Relaxed structures from a DFT study of the reaction SiH3(NiPr2) → SiH3* + NiPr2* (dissociative adsorption) on bare monoclinic HfO2(-111)

They can include metastable forms, forms that only their symmetry keeps from distorting, and reference structures, such as a clean host or a free molecule. Many lattices were held, and may come from another functional. Learned potentials proposed many of the starting structures, and made any amorphous part.

A slab (6 C, 17 H, 36 Hf, 1 N, 72 O and 1 Si atoms), relaxed in r2SCAN+rVV10 with the first 36 atoms held:
133
Lattice="11.8704 0 0 -4.9449 11.0328 0 0 0 27.5" pbc="T T F"
O 7.925 3.174 6
O 2.319 6.852 6
O -3.286 10.529 6
O 10.59 0.415 6.448
O 4.985 4.093 6.448
O -0.62 7.771 6.448
O 4.385 0.5 6.553
O -1.22 4.177 6.553
O 5.045 7.855 6.553
O 8.164 0.628 6.949
Hf 9.442 2.306 6.904
O 2.559 4.306 6.949
Hf 3.837 5.984 6.904
O -3.046 7.983 6.949
Hf -1.768 9.662 6.904
O 1.771 1.988 7.136
O 8.036 5.665 7.136
O 2.431 9.343 7.136
Hf 3.791 2.556 7.16
Hf -1.815 6.234 7.16
Hf 4.451 9.911 7.16
Hf 6.25 0.095 7.445
Hf 0.579 0.316 7.425
Hf 0.645 3.773 7.445
Hf 6.844 3.994 7.425
Hf 6.91 7.45 7.445
Hf 1.239 7.671 7.425
O 5.826 2.099 7.943
O 0.221 5.776 7.943
O 6.486 9.454 7.943
O -0.571 2.208 8.154
O 5.695 5.886 8.154
O 0.089 9.564 8.154
O 8.513 3.061 8.492
O 2.908 6.738 8.492
O -2.697 10.416 8.492
O 3.743 2.899 9.129
O -1.88 6.585 9.137
O 4.398 10.238 9.133
O 6.635 0.174 9.498
O 1.027 3.862 9.499
O 7.305 7.535 9.508
O 0.221 0.254 9.733
O 6.501 3.95 9.736
O 0.897 7.632 9.724
Hf 5.487 2.029 10.028
Hf 6.163 9.364 10.031
Hf -0.157 5.728 10.072
O 4.217 0.436 10.207
O -1.402 4.1 10.179
O 4.874 7.786 10.189
Hf -0.283 2.252 10.256
Hf 5.997 5.937 10.275
Hf 0.359 9.598 10.271
Hf 8.536 3.538 10.499
Hf 2.939 7.193 10.471
Hf -2.686 10.894 10.478
O 9.638 1.668 10.568
O 4.046 5.354 10.574
O -1.571 9.052 10.58
Hf 8.382 0.089 10.728
Hf 2.758 3.763 10.73
Hf -2.771 7.406 10.832
O 1.756 1.851 11.012
O 8.022 5.523 11.085
O 2.418 9.185 11.053
O 7.208 1.905 11.277
O 1.631 5.61 11.267
O -3.982 9.266 11.301
O 4.51 2.887 11.642
O 5.16 10.221 11.644
O -1.091 6.557 11.656
O -0.258 2.743 12.252
O 6.006 6.431 12.287
O 0.4 10.048 12.316
O 8.797 3.53 12.59
O 3.224 7.279 12.607
O -2.394 10.981 12.576
O 2.423 3.694 12.82
O 3.068 11.025 12.827
O -3.139 7.38 12.965
Hf 2.136 9.062 13.198
Hf 1.377 1.823 13.314
Hf 7.593 1.993 13.333
Hf 7.691 5.451 13.338
Hf 1.972 5.698 13.318
Hf -3.627 9.389 13.344
O 0.198 0.137 13.576
Hf 4.455 3.245 13.603
O 6.472 3.784 13.628
O 0.897 7.506 13.633
Hf 5.114 10.594 13.606
O 5.667 1.461 13.85
Hf -1.218 3.482 13.841
O 0.093 5.144 13.807
Hf -0.668 10.885 13.777
Hf 5.09 7.146 13.887
O 6.337 8.857 13.906
Hf -1.127 6.904 14.003
O 9.497 1.594 14.176
O 3.861 5.295 14.202
O 3.246 1.696 14.297
O 9.484 5.216 14.311
O 3.881 9.055 14.331
O -1.79 9.207 14.283
O 0.31 2.606 14.756
O 6.592 6.267 14.783
O 1.045 9.999 14.846
H 7.594 0.773 15.754
H -2.827 7.215 15.756
N -0.797 7 16.008
H 1.237 7.012 16.136
Si 1.701 10.722 16.163
H 0.522 4.604 16.292
C -2.117 7.18 16.613
C 0.397 6.732 16.798
H -1.887 9.335 16.801
H 5.555 0.324 16.947
H 9.387 5.063 16.926
H 2.455 9.767 17
C 0.598 5.255 17.166
C -2.348 8.511 17.348
H -3.423 8.704 17.427
C -2.616 6.007 17.458
H 1.591 5.11 17.607
H 8.19 6.13 17.676
H 0.377 8.649 17.847
H -0.139 4.924 17.901
C 0.547 7.591 18.055
H -2.079 5.954 18.409
H -1.945 8.493 18.361
H 1.556 7.478 18.462
H -0.157 7.281 18.833

A slab (6 C, 17 H, 36 Hf, 1 N, 72 O and 1 Si atoms), relaxed in r2SCAN+rVV10 with the first 36 atoms held:
133
Lattice="11.8704 0 0 -4.9449 11.0328 0 0 0 27.5" pbc="T T F"
O 7.925 3.174 6
O 2.319 6.852 6
O -3.286 10.529 6
O 10.59 0.415 6.448
O 4.985 4.093 6.448
O -0.62 7.771 6.448
O 4.385 0.5 6.553
O -1.22 4.177 6.553
O 5.045 7.855 6.553
O 8.164 0.628 6.949
Hf 9.442 2.306 6.904
O 2.559 4.306 6.949
Hf 3.837 5.984 6.904
O -3.046 7.983 6.949
Hf -1.768 9.662 6.904
O 1.771 1.988 7.136
O 8.036 5.665 7.136
O 2.431 9.343 7.136
Hf 3.791 2.556 7.16
Hf -1.815 6.234 7.16
Hf 4.451 9.911 7.16
Hf 6.25 0.095 7.445
Hf 0.579 0.316 7.425
Hf 0.645 3.773 7.445
Hf 6.844 3.994 7.425
Hf 6.91 7.45 7.445
Hf 1.239 7.671 7.425
O 5.826 2.099 7.943
O 0.221 5.776 7.943
O 6.486 9.454 7.943
O -0.571 2.208 8.154
O 5.695 5.886 8.154
O 0.089 9.564 8.154
O 8.513 3.061 8.492
O 2.908 6.738 8.492
O -2.697 10.416 8.492
O 3.739 2.894 9.128
O -1.883 6.579 9.139
O 4.396 10.233 9.134
O 6.633 0.169 9.499
O 1.025 3.861 9.5
O 7.304 7.534 9.509
O 0.222 0.251 9.733
O 6.502 3.95 9.734
O 0.899 7.632 9.722
Hf 5.486 2.029 10.028
Hf 6.164 9.361 10.032
Hf -0.158 5.729 10.075
O 4.221 0.434 10.228
O -1.401 4.099 10.191
O 4.874 7.786 10.197
Hf -0.281 2.248 10.255
Hf 5.996 5.936 10.273
Hf 0.359 9.593 10.275
Hf 8.535 3.533 10.498
Hf 2.937 7.193 10.471
Hf -2.688 10.889 10.478
O 9.638 1.665 10.559
O 4.043 5.358 10.566
O -1.576 9.052 10.565
Hf 8.381 0.087 10.729
Hf 2.756 3.767 10.73
Hf -2.768 7.404 10.838
O 1.76 1.848 11.016
O 8.023 5.52 11.09
O 2.418 9.184 11.062
O 7.207 1.901 11.273
O 1.63 5.613 11.273
O -3.982 9.261 11.308
O 4.511 2.911 11.628
O 5.165 10.224 11.642
O -1.083 6.574 11.656
O -0.262 2.716 12.252
O 6.001 6.417 12.287
O 0.382 9.99 12.331
O 8.785 3.515 12.588
O 3.211 7.276 12.612
O -2.396 10.969 12.579
O 2.418 3.691 12.822
O 3.066 11.018 12.829
O -3.129 7.373 12.976
Hf 2.135 9.058 13.211
Hf 1.374 1.819 13.321
Hf 7.589 1.985 13.339
Hf 7.682 5.44 13.337
Hf 1.97 5.696 13.332
Hf -3.623 9.378 13.355
O 0.207 0.129 13.596
Hf 4.449 3.238 13.591
Hf 5.122 10.588 13.603
O 5.632 1.45 13.748
O 6.473 3.77 13.666
O 0.914 7.501 13.722
Hf -1.226 3.469 13.829
O 0.068 5.137 13.751
Hf -0.683 10.878 13.769
Hf 5.088 7.139 13.886
O 6.34 8.848 13.898
Hf -1.122 6.872 14.03
O 9.518 1.582 14.161
O 3.872 5.291 14.19
O 3.239 1.695 14.307
O 9.472 5.196 14.3
O 3.888 9.051 14.333
O -1.791 9.207 14.321
O 0.311 2.621 14.759
O 6.592 6.268 14.784
O 1.082 10.082 14.856
H 7.504 1.08 15.54
H -2.905 7.256 15.734
H 1.78 5.806 15.888
N -0.881 6.883 16.056
Si 1.693 11 16.062
H 0.573 4.593 16.38
H 1.573 8.139 16.445
C -2.227 7.106 16.6
H 9.179 4.994 16.747
C 1.093 5.498 16.696
H 5.518 0.619 16.788
H -1.966 9.239 16.904
H 2.566 10.25 16.985
C 0.154 6.646 17.057
C 9.068 5.899 17.346
C 0.995 7.89 17.339
C -2.348 8.373 17.449
H 1.745 5.258 17.541
H 8.003 6.05 17.54
H 0.368 8.75 17.587
H -3.393 8.557 17.718
H -0.338 6.353 17.996
H 1.695 7.721 18.164
H -2.301 5.751 18.307
H -1.784 8.269 18.381

A slab (6 C, 17 H, 36 Hf, 1 N, 72 O and 1 Si atoms), relaxed in r2SCAN+rVV10 with the first 36 atoms held:
133
Lattice="11.8704 0 0 -4.9449 11.0328 0 0 0 27.5" pbc="T T F"
O 7.924 3.174 6
O 2.319 6.852 6
O -3.286 10.529 6
O 10.59 0.416 6.448
O 4.985 4.093 6.448
O -0.62 7.771 6.448
O 4.385 0.5 6.553
O -1.22 4.177 6.553
O 5.045 7.855 6.553
O 8.164 0.628 6.949
Hf 9.442 2.306 6.904
O 2.559 4.306 6.949
Hf 3.837 5.984 6.904
O -3.046 7.983 6.949
Hf -1.768 9.662 6.904
O 1.771 1.988 7.136
O 8.036 5.665 7.136
O 2.431 9.343 7.136
Hf 3.79 2.556 7.16
Hf -1.815 6.234 7.16
Hf 4.451 9.911 7.16
Hf 6.25 0.095 7.445
Hf 0.579 0.316 7.425
Hf 0.645 3.773 7.445
Hf 6.844 3.994 7.425
Hf 6.91 7.45 7.445
Hf 1.239 7.671 7.425
O 5.826 2.098 7.943
O 0.221 5.776 7.943
O 6.486 9.454 7.943
O -0.571 2.208 8.154
O 5.695 5.886 8.154
O 0.09 9.564 8.154
O 8.513 3.06 8.492
O 2.908 6.738 8.492
O -2.697 10.416 8.492
O 3.743 2.904 9.129
O -1.878 6.589 9.137
O 4.399 10.24 9.133
O 6.636 0.174 9.498
O 1.028 3.863 9.499
O 7.306 7.536 9.509
O 0.221 0.254 9.735
O 6.501 3.951 9.736
O 0.897 7.633 9.726
Hf 5.486 2.029 10.027
Hf 6.163 9.363 10.033
Hf -0.156 5.727 10.073
O 4.215 0.436 10.199
O -1.403 4.098 10.168
O 4.871 7.787 10.183
Hf -0.283 2.253 10.256
Hf 5.997 5.939 10.274
Hf 0.361 9.599 10.272
Hf 8.537 3.54 10.498
Hf 2.938 7.194 10.472
Hf -2.686 10.894 10.478
O 9.641 1.667 10.57
O 4.048 5.356 10.581
O -1.567 9.052 10.588
Hf 8.383 0.089 10.727
Hf 2.758 3.767 10.731
Hf -2.768 7.404 10.834
O 1.756 1.852 11.013
O 8.022 5.523 11.085
O 2.42 9.186 11.053
O 7.209 1.906 11.274
O 1.63 5.612 11.27
O -3.98 9.265 11.303
O 4.507 2.882 11.641
O 5.16 10.216 11.646
O -1.102 6.536 11.659
O -0.256 2.756 12.251
O 6.017 6.455 12.28
O 0.412 10.077 12.31
O 8.807 3.529 12.585
O 3.225 7.284 12.612
O -2.391 10.984 12.577
O 2.42 3.702 12.821
O 3.074 11.029 12.827
O -3.128 7.384 12.973
Hf 2.136 9.069 13.197
Hf 1.381 1.827 13.308
Hf 7.597 1.998 13.326
Hf 7.693 5.457 13.336
Hf 1.975 5.706 13.324
Hf -3.62 9.391 13.343
O 0.199 0.14 13.562
Hf 4.46 3.254 13.599
O 6.475 3.791 13.606
O 0.879 7.519 13.581
Hf 5.117 10.596 13.607
Hf -1.218 3.481 13.845
O 0.096 5.149 13.833
Hf -0.664 10.896 13.773
O 5.681 1.47 13.871
Hf 5.095 7.153 13.883
O 6.346 8.864 13.916
Hf -1.12 6.894 14.017
O 9.492 1.597 14.186
O 3.883 5.29 14.18
O 3.25 1.703 14.29
O 9.476 5.211 14.313
O 3.885 9.057 14.332
O -1.769 9.212 14.279
O 0.313 2.599 14.753
O 6.592 6.268 14.781
O 1.041 9.997 14.847
H -2.813 7.518 15.743
H 7.598 0.728 15.838
H 1.904 6.028 15.819
N -0.848 6.912 16.041
H 1.658 7.766 16.168
Si 1.576 10.786 16.182
H 0.318 4.355 16.426
C 1.566 6.758 16.572
C -2.139 7.328 16.605
H 5.378 0.51 16.757
H -1.535 9.402 16.764
H 8.9 5.341 16.889
C 0.137 6.443 17.008
H 2.114 9.848 17.192
C 0.057 4.94 17.313
C 8.991 6.28 17.437
H 2.262 6.637 17.408
C -2.038 8.65 17.372
H -0.934 4.636 17.646
H -3.031 9.022 17.646
H 7.982 6.637 17.659
H -0.023 6.988 17.952
H 0.771 4.676 18.101
H -1.474 8.517 18.301
H -2.368 6.098 18.387
